Simulation summary

With r2SCAN+D3(BJ), we obtain for Hf3TiS4Se4 [#8] a mean electron mass of 0.69 electron masses.